DFT results

formula & space group & case & functional & remark & result \\
\hline
cubic antiperovskite SnCa3O & - & H(O), 1/7 substitution & GGA-PBE & - & lattice parameter a 4.866 Å; average of the 6 shortest interatomic distances from the doping site 2.538 Å; per-atom volume change ΔV/V_0 1.064 % \\
ZrSiS & P4/nmm & (100) surface, 7.0 Å film & r²SCAN & - & E_surf 1.61 J/m^2 \\
Cu3KO2 & R-3m, rhombohedral & - & GGA-PBEsol & - & mean atomic volume 16.3 Å³/atom \\
Ni5FeO6 & C2/m, monoclinic & - & GGA-PBE & not the ground state & lattice parameter a 15.57 Å; lattice parameter b 2.997 Å; cell length c 5.195 Å \\